First-principles data

ωB97M-V/SMD//B3LYP-D4 with no outer waters run on aqueous conversion of [WO(C2H2O3)(OH)2(H2O)] (distorted octahedral, singlet, ligand bound by 1 alcohol O and 1 carboxyl O) to [WO2(C2H3O3)(OH)] (trigonal bipyramidal, singlet, ligand bound by 1 alcohol O and 1 carboxyl O, protonated at carboxyl O), balanced by liquid water; ligand, in any protonation state: glycolate (remark: not checked against measurements) finished: ΔG°(25 °C) = 16.1 kJ/mol
r2SCAN-D4/SMD//B3LYP-D4 with no outer waters run on aqueous conversion of [Mn(NH3)5(H2O)]²⁺ (octahedral, sextet) to [Mn(NH3)5]²⁺ (trigonal bipyramidal, sextet), water in the balanced reaction taken as liquid (remark: not checked against measurements) finished: ΔG°(25 °C) = 7.6 kJ/mol
PBE0-D3(BJ)/SMD//B3LYP-D4 with no outer waters run on aqueous conversion of [Fe(C2H4NO2)2(H2O)2]⁺ (octahedral, sextet, ligand bound by 2 amine N and 2 carboxyl O) to [Fe(C2H4NO2)(C2H5NO2)(OH)(H2O)2]⁺ (octahedral, sextet, ligand bound by 1 amine N and 2 carboxyl O, protonated at amine N), balanced by liquid water; ligand, in any protonation state: glycinate (remark: not checked against measurements) finished: ΔG°(25 °C) = 10.6 kJ/mol
ωB97M-V/SMD//B3LYP-D4 with 12 explicit outer waters and a learned potential's vibrations run on aqueous conversion of [HfF(OH)2(H2O)4]⁺ (pentagonal bipyramidal, singlet) to [HfF(OH)2(H2O)3]⁺ (octahedral, singlet), water in the balanced reaction taken as liquid (remark: not checked against measurements; unsure by about 10 kJ/mol) finished: ΔG°(25 °C) = 1.0 kJ/mol
LC-ωPBE-D3(BJ)/SMD//B3LYP-D4 with no outer waters run on aqueous conversion of [Ru(HO2)2(OH)2(H2O)2] (octahedral, triplet, ligand bound by 2 O, protonated at O ×2) to [Ru(HO2)(O2)(OH)(H2O)2] (trigonal bipyramidal, singlet, ligand bound by 2 O, protonated at O), balanced by liquid water; ligand, in any protonation state: peroxide (remark: not checked against measurements) finished: ΔG°(25 °C) = 26.2 kJ/mol
ωB97M-V/SMD//B3LYP-D4 with 12 explicit outer waters and a learned potential's vibrations run on aqueous conversion of [Ni(C6H12NO4)(H2O)2]⁺ (octahedral, triplet, ligand bound by 2 alcohol OH, 1 amine N and 1 carboxyl O, protonated at coordinated alcohol O ×2) to [Ni(C6H12NO4)(H2O)3]⁺ (octahedral, triplet, ligand bound by 1 alcohol OH, 1 amine N and 1 carboxyl O, protonated at alcohol O and coordinated alcohol O), balanced by liquid water; ligand, in any protonation state: bicinate (remark: not checked against measurements; unsure by about 10 kJ/mol) finished: ΔG°(25 °C) = 7.0 kJ/mol
r2SCAN-D4/SMD//B3LYP-D4 with no outer waters run on aqueous conversion of [Fe(NH3)5(H2O)]³⁺ (octahedral, doublet) to [Fe(NH3)5(H2O)]³⁺ (octahedral, sextet) (remark: not checked against measurements) finished: ΔG°(25 °C) = 1.2 kJ/mol
PBE0-D3(BJ)/SMD//B3LYP-D4 with no outer waters run on aqueous conversion of [Fe(C2H5O7P2)(OH)(H2O)3]⁻ (octahedral, sextet, ligand bound by 2 phosphoryl O, protonated at alcohol O and phosphoryl O) to [Fe(C2H5O7P2)(OH)(H2O)2]⁻ (trigonal bipyramidal, sextet, ligand bound by 2 phosphoryl O, protonated at alcohol O and phosphoryl O), balanced by liquid water; ligand, in any protonation state: 1-hydroxyethane-1,1-diphosphonate (remark: not checked against measurements) finished: ΔG°(25 °C) = 3.6 kJ/mol
r2SCAN-D4/SMD//B3LYP-D4 with no outer waters run on aqueous conversion of [Zn(C2H4O7P2)(H2O)3]²⁻ (distorted trigonal bipyramidal, singlet, ligand bound by 2 phosphoryl O, protonated at alcohol O) to [Zn(C2H5O7P2)(OH)(H2O)]²⁻ (tetrahedral, singlet, ligand bound by 2 phosphoryl O, protonated at alcohol O and phosphoryl O), balanced by liquid water; ligand, in any protonation state: 1-hydroxyethane-1,1-diphosphonate (remark: not checked against measurements) finished: ΔG°(25 °C) = -11.1 kJ/mol
PBE0-D3(BJ)/SMD//B3LYP-D4 with no outer waters run on the aqueous conversion of [Ba(C2H4O7P2)(H2O)6]²⁻ (distorted capped square antiprismatic, singlet, ligand bound by 3 phosphoryl O, protonated at alcohol O) to [Ba(C2H4O7P2)(H2O)5]²⁻ (dodecahedral, singlet, ligand bound by 3 phosphoryl O, protonated at alcohol O), balanced by liquid water; ligand, in any protonation state: 1-hydroxyethane-1,1-diphosphonate (remark: not checked against measurements) finished: ΔG°(25 °C) = 9.9 kJ/mol
LC-ωPBE-D3(BJ)/SMD//B3LYP-D4 with no outer waters run on aqueous conversion of [Cd(C6H5O7)(H2O)5]⁻ (capped trigonal prismatic, singlet, ligand bound by 1 alcohol OH and 1 carboxyl O, protonated at coordinated alcohol O) to [Cd(C6H5O7)(H2O)3]⁻ (octahedral, singlet, ligand bound by 1 alcohol OH and 2 carboxyl O, protonated at coordinated alcohol O), balanced by liquid water; ligand, in any protonation state: citrate (remark: not checked against measurements) finished: ΔG°(25 °C) = -25.4 kJ/mol
ωB97M-V/SMD//B3LYP-D4 with no outer waters run on aqueous conversion of [Ge(C3H4O3)(OH)2(H2O)] (trigonal bipyramidal, singlet, ligand bound by 1 alcohol O and 1 carboxyl O) to [Ge(C3H4O3)(OH)2] (tetrahedral, singlet, ligand bound by 1 alcohol O and 1 carboxyl O), balanced by liquid water; ligand, in any protonation state: L-lactate (remark: not checked against measurements) finished: ΔG°(25 °C) = 10.4 kJ/mol
r2SCAN-D4/SMD//B3LYP-D4 with no outer waters run on aqueous conversion of [Hf(H3SiO4)(OH)3(H2O)2] (distorted octahedral, singlet, ligand bound by 1 O, protonated at O ×3) to [Hf(H3SiO4)(OH)3(H2O)] (trigonal bipyramidal, singlet, ligand bound by 1 O, protonated at O ×3), balanced by liquid water; ligand, in any protonation state: silicate (remark: not checked against measurements) finished: ΔG°(25 °C) = 11.8 kJ/mol
LC-ωPBE-D3(BJ)/SMD//B3LYP-D4 with no outer waters run on aqueous conversion of [Sn(C2O4)(OH)2(H2O)2] (octahedral, singlet, ligand bound by 2 carboxyl O) to [Sn(C2O4)(OH)2(H2O)3] (pentagonal bipyramidal, singlet, ligand bound by 2 carboxyl O), balanced by liquid water; ligand, in any protonation state: oxalate (remark: not checked against measurements) finished: ΔG°(25 °C) = 23.2 kJ/mol
ωB97M-V/SMD//B3LYP-D4 with 12 explicit outer waters and a learned potential's vibrations run on aqueous conversion of [Al(C2H5O7P2)(H2O)4] (octahedral, singlet, ligand bound by 2 phosphoryl O, protonated at alcohol O and phosphoryl O) to [Al(C2H6O7P2)(OH)(H2O)3] (octahedral, singlet, ligand bound by 2 phosphoryl O, protonated at alcohol O and phosphoryl O ×2), balanced by liquid water; ligand, in any protonation state: 1-hydroxyethane-1,1-diphosphonate (remark: not checked against measurements; unsure by about 10 kJ/mol) finished: ΔG°(25 °C) = 35.0 kJ/mol
r2SCAN-D4/SMD//B3LYP-D4 with no outer waters run on aqueous conversion of [VO2(C2H4NO2)(H2O)] (distorted trigonal bipyramidal, singlet, ligand bound by 1 amine N and 1 carboxyl O) to [VO2(C2H5NO2)(OH)] (tetrahedral, singlet, ligand bound by 1 carboxyl O, protonated at amine N), balanced by liquid water; ligand, in any protonation state: glycinate (remark: not checked against measurements) finished: ΔG°(25 °C) = -9.7 kJ/mol
r2SCAN-D4/SMD//B3LYP-D4 with no outer waters run on the aqueous conversion of [Zn(C2H3O2)2(H2O)4] (octahedral, singlet, ligand bound by 2 carboxyl O) to [Zn(C2H3O2)2(H2O)2] (octahedral, singlet, ligand bound by 4 carboxyl O), balanced by liquid water; ligand, in any protonation state: acetate (remark: not checked against measurements) finished: ΔG°(25 °C) = -2.2 kJ/mol
ωB97M-V/SMD//B3LYP-D4 with 12 explicit outer waters and a learned potential's vibrations run on the aqueous conversion of [Sc(OH)(H2O)5]²⁺ (octahedral, singlet) to [Sc(OH)(H2O)6]²⁺ (capped trigonal prismatic, singlet), balanced by liquid water (remark: not checked against measurements; unsure by about 10 kJ/mol) finished: ΔG°(25 °C) = 5.0 kJ/mol
r2SCAN-D4/SMD//B3LYP-D4 with no outer waters run on aqueous conversion of [TeO(C2H4NO2)(OH)4]⁻ (octahedral, singlet, ligand bound by 1 amine N) to [TeO2(C2H4NO2)(OH)2]⁻ (octahedral, singlet, ligand bound by 1 amine N and 1 carboxyl O), balanced by liquid water; ligand, in any protonation state: glycinate (remark: not checked against measurements) finished: ΔG°(25 °C) = 10.0 kJ/mol
PBE0-D3(BJ)/SMD//B3LYP-D4 with no outer waters run on aqueous conversion of [In(C4H5O4)(OH)(H2O)4]⁺ (octahedral, singlet, ligand bound by 1 carboxyl O, protonated at carboxyl O) to [In(C4H4O4)(H2O)5]⁺ (octahedral, singlet, ligand bound by 1 carboxyl O), balanced by liquid water; ligand, in any protonation state: succinate (remark: not checked against measurements) finished: ΔG°(25 °C) = -4.9 kJ/mol
r2SCAN-D4/SMD//B3LYP-D4 with no outer waters run on the aqueous conversion of [Zr(H3SiO4)(OH)(H2O)6]²⁺ (dodecahedral, singlet, ligand bound by 1 O, protonated at O ×3) to [Zr(H3SiO4)(OH)(H2O)5]²⁺ (pentagonal bipyramidal, singlet, ligand bound by 1 O, protonated at O ×3), balanced by liquid water; ligand, in any protonation state: silicate (remark: not checked against measurements) finished: ΔG°(25 °C) = -4.2 kJ/mol
LC-ωPBE-D3(BJ)/SMD//B3LYP-D4 with no outer waters run on aqueous conversion of [Al(C4H3O6)(H2O)3] (octahedral, singlet, ligand bound by 1 alcohol O and 2 carboxyl O, protonated at alcohol O) to [Al(C4H4O6)(OH)(H2O)2] (octahedral, singlet, ligand bound by 1 alcohol OH and 2 carboxyl O, protonated at alcohol O and coordinated alcohol O), balanced by liquid water; ligand, in any protonation state: L-tartrate (remark: not checked against measurements) finished: ΔG°(25 °C) = 9.6 kJ/mol
ωB97M-V/SMD//B3LYP-D4 with no outer waters run on aqueous conversion of [Mg(H2O)6]²⁺ (octahedral, singlet) to [Mg(H2O)5]²⁺ (trigonal bipyramidal, singlet), water in the balanced reaction taken as liquid (remark: not checked against measurements) finished: ΔG°(25 °C) = 18.7 kJ/mol
PBE0-D3(BJ)/SMD//B3LYP-D4 with no outer waters run on aqueous conversion of [Cu(NO2)(H2O)5]⁺ (octahedral, doublet, ligand bound by 1 N) to [Cu(NO2)(H2O)4]⁺ (square pyramidal, doublet, ligand bound by 1 N), balanced by liquid water; ligand, in any protonation state: nitrite (remark: not checked against measurements) finished: ΔG°(25 °C) = -3.5 kJ/mol
ωB97M-V/SMD//B3LYP-D4 with no outer waters run on aqueous conversion of [Co(C3H6NO2)(H2O)4]⁺ (octahedral, quartet, ligand bound by 1 amine N and 1 carboxyl O) to [Co(C3H7NO2)(OH)(H2O)4]⁺ (octahedral, quartet, ligand bound by 1 carboxyl O, protonated at amine N), balanced by liquid water; ligand, in any protonation state: β-alaninate (remark: not checked against measurements) finished: ΔG°(25 °C) = 32.7 kJ/mol
ωB97M-V/SMD//B3LYP-D4 with no outer waters run on aqueous conversion of [Hf(C4H3O6)(OH)(H2O)3] (capped octahedral, singlet, ligand bound by 1 alcohol O and 2 carboxyl O, protonated at alcohol O) to [Hf(C4H4O6)(OH)2(H2O)] (octahedral, singlet, ligand bound by 1 alcohol OH and 2 carboxyl O, protonated at alcohol O and coordinated alcohol O), balanced by liquid water; ligand, in any protonation state: L-tartrate (remark: not checked against measurements) finished: ΔG°(25 °C) = 0.5 kJ/mol
LC-ωPBE-D3(BJ)/SMD//B3LYP-D4 with no outer waters run on aqueous conversion of [Hf(OH)5(H2O)]⁻ (octahedral, singlet) to [Hf(OH)5(H2O)2]⁻ (pentagonal bipyramidal, singlet), water in the balanced reaction taken as liquid (remark: not checked against measurements) finished: ΔG°(25 °C) = 38.7 kJ/mol
PBE0-D3(BJ)/SMD//B3LYP-D4 with no outer waters run on aqueous conversion of [Ce(C3H2O4)(OH)(H2O)6] (dodecahedral, doublet, ligand bound by 1 carboxyl O) to [Ce(C3H2O4)(OH)(H2O)4] (capped octahedral, doublet, ligand bound by 2 carboxyl O), balanced by liquid water; ligand, in any protonation state: malonate (remark: not checked against measurements) finished: ΔG°(25 °C) = -15.7 kJ/mol
LC-ωPBE-D3(BJ)/SMD//B3LYP-D4 with no outer waters run on aqueous conversion of [ZrF3(H2O)5]⁺ (distorted square antiprismatic, singlet) to [ZrF3(H2O)3]⁺ (octahedral, singlet), water in the balanced reaction taken as liquid (remark: not checked against measurements) finished: ΔG°(25 °C) = -23.7 kJ/mol
LC-ωPBE-D3(BJ)/SMD//B3LYP-D4 with no outer waters run on conversion of singlet octahedral [SnF2(OH)3(H2O)]⁻ to singlet trigonal bipyramidal [SnF2(OH)3]⁻ in aqueous solution, water in the balanced reaction taken as liquid (remark: not checked against measurements) finished: ΔG°(25 °C) = -3.4 kJ/mol
LC-ωPBE-D3(BJ)/SMD//B3LYP-D4 with no outer waters run on the aqueous conversion of [In(C4H5O6)(H2O)5]²⁺ (octahedral, singlet, ligand bound by 1 carboxyl O, protonated at alcohol O ×2 and carboxyl O) to [In(C4H5O6)(H2O)4]²⁺ (octahedral, singlet, ligand bound by 1 alcohol OH and 1 carboxyl O, protonated at alcohol O, carboxyl O and coordinated alcohol O), balanced by liquid water; ligand, in any protonation state: L-tartrate (remark: not checked against measurements) finished: ΔG°(25 °C) = -4.0 kJ/mol
ωB97M-V/SMD//B3LYP-D4 with no outer waters run on conversion of singlet octahedral [ZnCl(H2O)5]⁺ to singlet trigonal bipyramidal [ZnCl(H2O)4]⁺ in aqueous solution, water in the balanced reaction taken as liquid (remark: not checked against measurements) finished: ΔG°(25 °C) = 1.3 kJ/mol